Computed values

Task: estimate the RPBE result for the Σ = 5 (310) symmetric tilt boundary about [001] in fcc copper decorated with substitutional tantalum (1 Ta/(0.20 nm² GB), tension ⊥ GB, T = 0 K, fixed lateral cell, 40-site bicrystal, min. width 3.6 Å, GB–GB distance 12 Å, ε vs. clean bicrystal length, tension > 0).
Answer: σ$_n$ at ε = 18% 16.0 GPa, σ$_n$ at ε = 21% 16.7 GPa and σ$_n$ at ε = 22.5% 16.9 GPa

Q: What does RPBE give for the Σ3 symmetric tilt grain boundary in fcc Ir with boundary plane (112) and tilt axis [1$\bar{1}$0] (loading along the GB normal at 0 K, no Poisson relaxation, 32-site bicrystal cell, narrowest dimension 2.7 Å, GB separation 13 Å, cutoff 450 eV, strain from clean bicrystal length L$_0$, σ > 0 in tension) (remark: not fully relaxed)?
A: The σ$_n$ at ε = 13.5% is 19.3 GPa, the σ$_n$ at ε = 15% is 22.2 GPa, the σ$_n$ at ε = 18% is 20.3 GPa and the σ$_n$ at ε = 21% is 22.4 GPa.

Task: estimate the RPBE result for the Σ3 (111)[1-10] symmetric tilt grain boundary in fluorite NiSi2 (loading along the GB normal at 0 K, no Poisson relaxation, 30-site bicrystal cell, narrowest dimension 3.8 Å, GB separation 16 Å, cutoff 450 eV, strain from clean bicrystal length L$_0$, σ > 0 in tension).
Answer: σ$_n$ at ε = 0% 0.6 GPa, σ$_n$ at ε = 3% 6.3 GPa, σ$_n$ at ε = 6% 10.4 GPa, σ$_n$ at ε = 7.5% 11.4 GPa and σ$_n$ at ε = 8.25% 11.5 GPa